Simulation summary

cubic Mn2RhIn (space group F-43m) was studied in PET-OMat-S (machine-learned potential) (remark: not the ground state), where its lowest optical phonon at the zone centre (negative if imaginary) equals 141.7 cm⁻¹.
rhombohedral Na2TlInF6 (space group R3) (under +1.5% shear between [0001] and [11-20]) was studied in r²SCAN, where its lowest optical phonon at the zone centre (negative if imaginary) equals 51.57 cm⁻¹, its mean electronic relative permittivity equals 2.358 and its long-wavelength refractive index (mean over directions) equals 1.536.
Within GGA-PBEsol, monoclinic CdZn3Se2STe (space group Cm) is found to have a lowest optical phonon at the zone centre (negative if imaginary) of 51.60 cm⁻¹.
rhombohedral CaGa2P2O7 (space group R32) was studied in GGA-PBEsol, where its lowest optical phonon at the zone centre (negative if imaginary) equals 11.85 cm⁻¹, its mean electronic relative permittivity equals 3.228, its long-wavelength refractive index (mean over directions) equals 1.797 and its birefringence (extraordinary less ordinary index) equals -0.078.
orthorhombic Sr3PdAs4 (space group Immm) (+2.4% biaxial strain parallel to (001)) was studied in MACE-MPA-0 (machine-learned potential), where its lowest optical phonon at the zone centre (negative if imaginary) equals 59.01 cm⁻¹.
orthorhombic RbLiCu2Br4 (space group I222) was studied in PET-OMAD-S (machine-learned potential), where its lowest optical phonon at the zone centre (negative if imaginary) equals 26.60 cm⁻¹.
tetragonal CCl4 (carbon tetrachloride) (space group I-42m) was studied in vdW-DF-cx, where its lowest optical phonon at the zone centre (negative if imaginary) equals 45.27 cm⁻¹.
Within GGA-PBEsol, monoclinic Ca2MgS3 (space group Cc) is found to have a lowest optical phonon at the zone centre (negative if imaginary) of 47.84 cm⁻¹, a mean electronic relative permittivity of 3.887 and a long-wavelength refractive index (mean over directions) of 1.971.